DFT results

MS-PBEl run on BiCu3Se4 [Pmn2_1, no. 31] finished: DOS near E_F (about ±0.4 eV) = 0.606 states/eV per atom
HSE06 run on Al3Cu2NiZrSc2 [Amm2, no. 38] finished: DOS near E_F (about ±0.4 eV) = 0.396 states/eV per atom
PBEsol run on USiS [P4/nmm, no. 129], vanadium-for-U substitution, 1 in 8 finished: DOS near E_F (about ±0.4 eV) = 1.473 states/eV per atom, spin polarization near E_F = 47.72 %, total spin moment per cell = 12.25 μ_B, maximum atom-resolved spin moment = 1.662 μ_B
LDA run on Sb3Se4 [R-3m, no. 166], P_Se defect (3-fold site), 1 in 16 finished: DOS near E_F (about ±0.4 eV) = 0.354 states/eV per atom
PBEsol run on Zr3Pd2In [P4/mmm], Pb substituting for In, 1 in 4 (remark: doubtful: it relaxed to a cell whose proportions differ from the given one's by over 8%) finished: DOS near E_F (about ±0.4 eV) = 0.882 states/eV per atom
HSE06 run on Hf2RuAl3 [R-3m], neutral Al-on-Hf antisite, 24-atom cell finished: DOS near E_F (about ±0.4 eV) = 0.521 states/eV per atom
PBEsol run on GaCo2Zr5 [I4/mcm, no. 140] finished: DOS near E_F (about ±0.4 eV) = 1.178 states/eV per atom
HISS run on Sb3Te2Se2 [C2/m, no. 12] finished: DOS near E_F (about ±0.4 eV) = 0.271 states/eV per atom
PBEsol run on SnY3Te2 [Immm, no. 71], I_Te defect, 10% I finished: DOS near E_F (about ±0.4 eV) = 0.378 states/eV per atom
LDA run on Mg3Zn8Ga [Cm], neutral Zn vacancy (site 2 of 6), 36-atom cell finished: DOS near E_F (about ±0.4 eV) = 0.289 states/eV per atom
LDA run on Al3Y9SO2 [P-3m1, no. 164] finished: DOS near E_F (about ±0.4 eV) = 0.618 states/eV per atom
HSE06 run on Hf2Zr2Co2In5 [P2/m], neutral Co-on-In antisite (next to 1 Co, 4 Hf, 5 In and 2 Zr), 33-atom cell (remark: doubtful: the cells may be in different spin or electronic states, so their differences needn't come from the stated change) finished: DOS near E_F (about ±0.4 eV) = 0.382 states/eV per atom
vdW-DF run on PbMnSc [P-62m, no. 189] finished: DOS near E_F (about ±0.4 eV) = 0.921 states/eV per atom, spin polarization near E_F = -39.91 %, maximum atom-resolved spin moment = 2.839 μ_B
HISS run on AlW2Ta [Immm, no. 71] (remark: doubtful: it relaxed to a cell whose proportions differ from the given one's by over 8%) finished: DOS near E_F (about ±0.4 eV) = 0.387 states/eV per atom
HSE12s run on VHf2N3 [P-3m1, no. 164], Ti_V defect, 1 in 4 (remark: doubtful) finished: DOS near E_F (about ±0.4 eV) = 0.276 states/eV per atom
MGGAC run on Cu2NiCo [P-6m2, no. 187], Zn_Cu defect (next to 6 Cu and 6 Ni), 6.25% Zn finished: DOS near E_F (about ±0.4 eV) = 0.642 states/eV per atom, spin polarization near E_F = -46.15 %, total spin moment per cell = 17.58 μ_B, maximum atom-resolved spin moment = 1.940 μ_B
r²SCAN+rVV10 run on NiWTi2 [Fm-3m, no. 225], neutral Ni_W defect, 32-atom cell finished: DOS near E_F (about ±0.4 eV) = 0.721 states/eV per atom
PBEsol run on CoNb2Si2 [C2/m, no. 12], Fe_Co defect, 1 in 6 finished: DOS near E_F (about ±0.4 eV) = 0.574 states/eV per atom
AM05 run on D03 Mn3Si finished: DOS near E_F (about ±0.4 eV) = 1.012 states/eV per atom, spin polarization near E_F = 57.28 %, maximum atom-resolved spin moment = 2.001 μ_B; vs observed: ordered moment 0.19 μB (D0_3, for Mn, 4.2 K, B/D sites)
HISS run on ScGe3 [Cmcm, no. 63], neutral V_Ge defect (site 2 of 3), 32-atom cell finished: DOS near E_F (about ±0.4 eV) = 0.301 states/eV per atom
LDA run on Zr5Si3 [Fmmm, no. 69] finished: DOS near E_F (about ±0.4 eV) = 0.960 states/eV per atom
PBEsol run on Nb5TaAs3P3 [Imm2, no. 44], neutral P_As defect (site 3 of 3), 48-atom cell finished: DOS near E_F (about ±0.4 eV) = 0.263 states/eV per atom
PBEsol run on GaZnTi2 [P4/mmm, no. 123] finished: DOS near E_F (about ±0.4 eV) = 0.855 states/eV per atom
r²SCAN+D3(BJ) run on Hf3Te2 [I4/mmm, no. 139], Al_Hf defect (10-fold site), 16.7% Al finished: DOS near E_F (about ±0.4 eV) = 0.511 states/eV per atom